Computed values

Calculations on the insertion channel of the gas-phase SiHCl + MoOCl4 reaction leading to MoO(SiHCl2)Cl3 with ωB97M-V//ωB97X-D3(BJ) (remark: this method missed its lab check on transition metals' reaction enthalpies) yield a ΔHr(T = 298 K) of -262.3 kJ/mol, a Gibbs free energy of the products relative to the reactants at 100 °C and 1 bar of -201.8 kJ/mol, a Gibbs free energy of the products relative to the reactants at 200 °C and 1 bar of -184.8 kJ/mol, a Gibbs free energy of the products relative to the reactants at 300 °C and 1 bar of -167.9 kJ/mol and a Gibbs free energy of the products relative to the reactants at 400 °C and 1 bar of -151.0 kJ/mol. With transition-state theory on rev-vdW-DF2 on r2SCAN+rVV10 geometries, we obtain for one Br atom on free-standing monolayer h-BN with a single B vacancy whose 3 rim atoms are replaced by O (remark: not checked against measurements; bonds of the sheet break open; the atom probably desorbs more easily than it passes; rough, by a factor of ten or more; no tunnelling) a log₁₀(k/s⁻¹) for through-sheet barrier crossing from the landing site at 25 °C of -69.4 and a log₁₀(k/s⁻¹) for through-sheet barrier crossing from the landing site at 400 °C of -24.6. Calculations on an O atom (bonded to 1 In and 3 Ga; to 1 In and 2 Ga without the defect; 2.77 Å from the defect) at interstitial H (charge -1; as a hydroxyl; nearest metals Ga at 2.4 Å, Ga at 2.6 Å, In at 2.6 Å, Ga at 2.7 Å and In at 3.0 Å) in amorphous InGaO_x (In/Ga = 1/2) with r²SCAN (remark: not checked against measurements; a learned potential made the glass; metals trap two of the electrons, and in HSE06 such forms are almost never as stable as charge +1; without the cell's charged background, about 0.2 eV higher per unit of positive charge; with the core hole its sign may differ) yield an initial-state O 1s binding energy relative to the average for oxygen in the defect-free film of 0.28 eV and a ΔEB(O 1s, initial state) with respect to the same site in the defect-free cell of 0.07 eV. Calculations on the band of the skeletal bend at Si bonded to B and three Si (mixed with the torsion of BH2 bonded to B; motion of the slab's own bonds; one mode per cell) at the reacting site after the step Si-H* + B2H6 → Si-B2H5* + H2 on Si(100)-(2×1), with one H on each dimer atom (1.2 nm² cell) with r2SCAN+rVV10 (remark: the product may have lower forms) yield a participation of the named motion in the band of 27 %. Calculations on the etch step (*Ge)Ge(OH)3 + H2O(g) + NH3(g) → *GeH + Ge(OH)4(g) + NH3(g) (H2O breaking the last Ge-Ge back bond, with NH3 as the proton's relay; once the site has reacted with 2 H2O) on H-terminated Ge(100)-(2×1) (one H per dimer atom) (1.28 nm² cell) with r2SCAN+rVV10 (remark: its k-points omit Γ, so the gap may be too wide; may include the relief of strain in an etched pit) yield a theoretical gap between the highest occupied and lowest unoccupied levels of the thin slab, surface states included, after the step and loss of any gaseous product of 1.51 eV. Calculations on an extra Mn atom in amorphous Si3N4 (charge +1, mean over cells) with r²SCAN (remark: not checked against measurements; a learned potential made the glass; the guest binds to a flaw of the glass in some cells; a lower path may be missing) yield an overall barrier to travel 10 Å from the most stable position of 3.54 eV. With DFT-LDA, we obtain for Sr5Ti4O13:Hf (Ruddlesden-Popper structure, 1 Hf in place of Ti per 2 f.u.) (stress-free, space group C2, the ideal Ruddlesden-Popper cell's axes a ≤ b) (remark: the same calculation in PBEsol on the r2SCAN+rVV10 structure missed its lab check) a high-frequency dielectric constant along a of 5.64, an ε∞ (E ∥ b) of 5.64 and a high-frequency dielectric constant along c of 5.49. Calculations on the gas-phase dissociative electron attachment e⁻ + MoO2(NH2)(iPr-amd) → MoO2(iPr-amd)⁻ + NH2 (iPr-amd: N,N'-diisopropylacetamidinato) with PBE0-D3(BJ)//ωB97X-D3(BJ) (remark: not checked against measurements) yield a 0 K thermochemical limit for the reaction of 1.71 eV. Calculations on the aqueous cleavage of the Si-O bond of Si(OH)3-OB(OH)3⁻ (a cluster model of borosilicate glass) by water (helped by NH3) (3 further explicit waters, etchant at 1 mol/L, associative path) with ωB97M-V/SMD//B3LYP-D4 (remark: this method missed its lab check) yield a gas-phase ΔEel part of the activation Gibbs energy at 25 °C of -28.2 kJ/mol, a continuum solvation contribution to ΔG‡ at 25 °C of 18.9 kJ/mol, a vibrational zero-point term in the activation Gibbs energy at T = 25 °C of 12.3 kJ/mol, a finite-temperature enthalpy correction to the Gibbs free energy barrier (without ZPVE) at 25 °C of -6.5 kJ/mol and an entropic component of the activation free energy (−TΔS, 25 °C) of 68.1 kJ/mol. With r2SCAN ΔSCF on r2SCAN+rVV10 geometries, we obtain for a surface Co atom (bonded to 9 Co, and to Mo of the adsorbate; level with the adsorbate-free surface's top heavy atom; one of 2 alike) beside the adsorbed product of the step MoCl3* → MoCl2* + Cl* (earlier: MoCl5 dissociates at its bond to Cl, then the fragment gives Cl to the face) on uncovered (0001) face of cobalt (coverage 1.19 per nm²) (remark: its lab check passed, but had no case like this; the product may have lower forms; about the mean of a spin-split line) a ΔEB(Co 2p3/2) relative to the substrate line of 0.26 eV, an initial-state component of the Co 2p3/2 binding energy shift with respect to the substrate line of 0.13 eV and a screening component of the substrate-referenced cobalt 2p3/2 binding-energy shift of 0.13 eV. Calculations on one He atom captured by the Al monovacancy in TiAl3 (I4/mmm) (the lowest of the inequivalent Al sites, He next to 4 Ti and 8 Al) with r²SCAN yield a minimum He-Ti distance of 2.73 angstrom, a minimum He-Al distance of 2.89 angstrom and an off-centre distance of helium from the closest ideal aluminum site (vacated) of 0.00 angstrom. Calculations on H absorbed interstitially below the stepped Ru(10-15) surface (the most weakly bound atom of an adsorbed layer of 9.9 H atoms/nm² (10 per cell), with the others left on the surface, most stable site up to 2.15 Å deep) with rev-vdW-DF2 (remark: this method missed its lab check on pure metals) yield an energy with respect to surface-adsorbed H of 0.81 eV. Calculations on the complex formed by an aluminum-for-lanthanum substitution and an yttrium-for-lanthanum substitution in hexagonal La2O3 (P-3m1) (charge +1, spin 1/2, about C1 symmetry, nucleus: O with 1 Y at 2.30 Å, 3 La at 2.41 to 2.50 Å and 1 O at 2.47 Å, 2.47 Å from the atom with the most spin) with HSE (remark: a lower, rearranged state exists) yield a ¹⁷O principal hyperfine coupling constant (smallest in magnitude) of -2.12 MHz, an intermediate-magnitude principal value of the ¹⁷O hyperfine tensor of -2.40 MHz, a largest-magnitude principal value of the ¹⁷O hyperfine tensor of -103 MHz and a core contribution to the ¹⁷O Fermi contact term of 29.0 MHz. Calculations on an F atom (bonded to C; one of 6 alike) of intact adsorbed hexafluoroacetylacetone (enol) on clean In0.5Ga0.5As(110) surface (coverage 0.69 per nm²) with r2SCAN+rVV10 (remark: the alloy is an ordered stand-in) yield a r(F-C) of 1.34 angstrom and a height relative to the topmost heavy atom of the surface before adsorption of 3.0 angstrom. Calculations on a ferroelectric Pca2_1 Hf0.5Zr0.5O2(001) film sandwiched between W(110) electrodes under short-circuit conditions (8 cation planes thick, ordered alloy, bcc W strained to fit the film, single domain, polarization counted from cubic fluorite, with Si in place of all the outermost cations at its top interface, polarized toward the top interface) with r2SCAN+rVV10 (remark: not checked against measurements) yield an out-of-plane electric field Ez inside the film (negative if antiparallel to P) of -0.8 MV/cm. With ωB97M-V/SMD//B3LYP-D4 with 12 explicit outer waters and a learned potential's vibrations, we obtain for the aqueous conversion of [Ce(C6H4O2)2(OH)(H2O)]²⁻ (octahedral, doublet, ligand bound by 4 phenolic O) to [Ce(C6H4O2)2(OH)(H2O)3]²⁻ (capped octahedral, doublet, ligand bound by 3 phenolic O) (balanced by liquid water; ligand, in any protonation state: catecholate) (remark: not checked against measurements; unsure by about 10 kJ/mol) a change in standard Gibbs free energy at 25 °C of 18.0 kJ/mol. With rev-vdW-DF2, we obtain for a substitutional Mn impurity at a lattice site 1.8 Å beneath the (100) surface of Cu (remark: this method missed its lab check on pure metals) a formation energy of substitutional Mn with respect to an isolated Mn atom and elemental solid Cu of -3.49 eV and a segregation energy ΔE_seg referenced to a like site 5.4 Å beneath the surface (negative values favour this site) of -0.05 eV. With r2SCAN-D4/SMD//B3LYP-D4 with no outer waters, we obtain for the aqueous conversion of [WO(C6H6O7)(OH)(H2O)] (distorted octahedral, doublet, ligand bound by 1 alcohol OH and 2 carboxyl O, protonated at carboxyl O and coordinated alcohol O) to [W(C6H6O7)(OH)3(H2O)] (octahedral, doublet, ligand bound by 1 alcohol O and 1 carboxyl O, protonated at carboxyl O ×2) (balanced by liquid water; ligand, in any protonation state: citrate) (remark: not checked against measurements) a change in standard Gibbs free energy at 25 °C of 2.7 kJ/mol. Calculations on W on Pb's site in rock-salt PbSe (Fm-3m) with HSE (remark: spin-orbit coupling matters here, and is left out; less sure for a partly filled d or f shell; a charge may not be stable; this method missed its lab check) yield a (3+/4+) defect level above the top of the valence band of 0.13 eV, a (3+/4+) defect level below the bottom of the conduction band of 0.59 eV, a (2+/3+) defect level above the top of the valence band of 0.15 eV, a (2+/3+) defect level below the bottom of the conduction band of 0.57 eV, a (+/2+) defect level above the top of the valence band of 0.34 eV and a (+/2+) defect level below the bottom of the conduction band of 0.38 eV. With r2SCAN ΔSCF on r2SCAN+rVV10 geometries, we obtain for a W atom (in F6W; bonded to 6 F, and to O of the surface) of reacted WF6 (split into F5W (on O and Zn) and F (on Zn)) on fluorinated ZnO(10-10) surface of wurtzite, 11.9 F per nm² (coverage 0.75 per nm²) (remark: not checked against measurements; the surface is metastable, as it has a lower form; other products may be lower; less sure for a transition metal in a compound) a W 4f7/2 initial-state shift vs. W bound to 6 F in WF6(g) of -0.14 eV. Calculations on an N atom (bonded to 2 H and C, and to Al of the surface; donating an H bond to O) of intact adsorbed aniline on Al2O3(0001) (α phase, hydroxylated, terminal OH: 5.1 nm⁻², bridging OH: 5.1 nm⁻²) (coverage 0.73 per nm²) with r2SCAN+rVV10 (remark: at best metastable, as a reacted form is lower; a bond of the surface opens) yield a min. N-H bond distance of 1.02 angstrom, a distance from N to its farthest bonded H neighbor of 1.03 angstrom, a r(N-C) of 1.45 angstrom, an adsorbate–substrate bond distance d(N–Al) of 2.03 angstrom, a H···A contact length of the donated hydrogen bond (A = O) of 2.20 angstrom and a height relative to the topmost heavy atom of the surface before adsorption of 0.0 angstrom. Calculations on substitutional Pd at the Zr site 4.6 Å below the Si-terminated ZrSi2(021) surface (axes c < a < b) with rev-vdW-DF2 yield a vertical offset of Pd above the highest atoms of the clean substrate of -3.96 angstrom, a shift of Pd from its lattice site of 0.79 angstrom, a Pd–Si nearest-neighbour distance of 2.45 angstrom, a Bader effective charge of Pd of -0.68 e and a maximum relaxation distance of any host atom of 0.31 angstrom. With PBEsol on rescaled r2SCAN geometries, we obtain for an additional O atom in a-NbN (mean over cells, without zero-point energy) (remark: not checked against measurements; a most stable site has a host atom moved to another place, and a lower one may have been missed; a cell of the glass isn't fully settled; the settled glass's own saddles weren't calculated, which makes the barrier unsure; for H in metallic glasses such barriers are mostly above the measured ones; a learned potential made the glass) a diffusion activation energy ED of 2.83 eV. Calculations on an O atom (neighbours Zn at 1.89 Å (which has 4 O), Zn at 1.96 Å (4 O), In at 2.14 Å (5 O); 2.31 Å from the defect) at an O vacancy (charge +2; the missing O was bonded to 2 In and 2 Zn; nearest metals Zn at 2.3 Å, In at 2.3 Å, In at 2.3 Å, Zn at 2.8 Å and Zn at 3.2 Å) in amorphous phase of In-Ga-Zn-O with 1:1:2 cation stoichiometry with HSE06 ΔSCF on r2SCAN geometries (remark: not checked against measurements; a learned potential made the glass; without the cell's charged background, about 0.2 eV higher per unit of positive charge) yield an EB(O 1s) − ⟨EB(O 1s, defect-free film)⟩ of -0.17 eV. With r2SCAN on r2SCAN+rVV10 geometries, we obtain for the reaction Sn-O + NH3 → Sn-NH2 + H-O of one molecule with one Sn-O bond in SnO2 with an amorphous structure (at one 2.06 Å bond picked as typical, with the attacked Sn bonded to 5 O, and the leaving O to 3 Sn at angles of 119° and 131° to the bond) (remark: the same calculation in r2SCAN+rVV10 missed its lab check on reaction energies; a learned potential made the glass; other bonds change too; the search is unsure in glasses with a metal) a reaction energy relative to the gas-phase molecule and the pristine glass (negative = exothermic) of 2.34 eV. With r2SCAN+rVV10, we obtain for the reaction Si-H + CH3OH → Si-OCH3 + H2 of one molecule with one Si-H bond in amorphous SiC:H dielectric whose H atomic fraction is 42% (represented by Si40C44H60) (at one 1.48 Å bond picked as typical, with the attacked Si bonded to 1 H and 3 C, and the leaving H to 1 Si) (remark: barely checked against measurements; the glass is a bond-switching model; probably about 0.2 eV too low, to judge by coupled cluster on molecules) an ETS (vs. free gas + empty glass) of 2.45 eV and a ΔE‡ relative to the molecule's lowest minimum beside the bond of 2.50 eV. With r2SCAN ΔSCF on r2SCAN+rVV10 geometries, we obtain for an O atom (in C5O5W; bonded to C, and to Hf of the surface; one of 2 alike) of the adsorbed product of the step W(CO)6 → W(CO)5* + CO on hydroxylated (-111) surface of monoclinic HfO2 with 2.3 terminal and 2.3 bridging OH groups per nm² (coverage 0.76 per nm²) (remark: its lab check passed, but had no case like this; the product may have lower forms) an O 1s binding energy (referenced to the vacuum level of the adsorbate-free surface, calibrated to one measured line) of 538.31 eV, a ΔEB(O 1s) relative to the substrate line of 3.11 eV, an initial-state component of the O 1s binding energy shift with respect to the substrate line of 2.69 eV and a screening component of the substrate-referenced oxygen 1s binding-energy shift of 0.42 eV. With rev-vdW-DF2//r2SCAN+rVV10, we obtain for the reaction O-Ta(NMe2)4* + O3 → O-Ta(NMe2)3(NMeCH2-OOOH)* (oxidant's insertion; following O-H* + Ta(NMe2)5 → O-Ta(NMe2)4* + HNMe2; the grafted Ta is bonded to one O of the surface) on α-cristobalite SiO2(101) with single silanols (one OH per surface Si) at 4.9 per nm² (1.63 nm² cell) (remark: not checked against measurements) a reaction energy from separated reactants to product of -2.12 eV. With optB88-vdW//rev-vdW-DF2, we obtain for MoCp2Cl2 adsorbed on Mo(110) precovered with 5.7 CH3 per nm² (1.75 nm² cell) (remark: the same calculation in rev-vdW-DF2 missed its lab check on clean surfaces; an adsorbed state may be short-lived; it may split as it lands) an adsorption energy relative to that on the clean surface (positive = destabilized) of 1.90 eV. Calculations on an N atom (bonded to 2 C and Zr; N-C 1.37 to 1.45 Å, N-Zr 2.15 Å; one of 2 alike) of intact adsorbed ZrCp(NMe2)3 on Ir(111)-(2×2)-O (θ = 1/4, fcc sites) (coverage 0.98 per nm²) with r2SCAN ΔSCF on r2SCAN+rVV10 geometries (remark: not checked against measurements) yield a core-level N 1s binding-energy shift (relative to N bonded to 2 C and Zr in gaseous ZrCp(NMe2)3, a mean over 3 such atoms, after adding the adsorbate-free surface's work function) of 0.27 eV, an initial-state part of the N 1s shift (relative to N bonded to 2 C and Zr in gaseous ZrCp(NMe2)3, a mean over 3 such atoms, after adding the adsorbate-free surface's work function) of 2.56 eV and a final-state (screening) part of the N 1s shift (relative to N bonded to 2 C and Zr in gaseous ZrCp(NMe2)3, a mean over 3 such atoms, after adding the adsorbate-free surface's work function) of -2.29 eV. Calculations on N adatom on free-standing monolayer GaSe with dielectric-dependent range-separated hybrid r2SCAN yield a stable charge state at midgap Fermi level of 0.00 e, a highest accessible stable charge state q of 1 e and a most negative stable charge state of -1 e. Calculations on NiCp(NO) adsorbed on Ni-terminated δ-Ni2Si(100) (axes b < a < c) precovered with 15.3 Si per nm² (1.05 nm² cell) with rev-vdW-DF2 yield a q_Bader(ads) of -2.11 e, an adsorption-induced work function shift Δφ of -0.40 eV and a top harmonic vibrational frequency of the adsorbed species of 3156 cm⁻¹.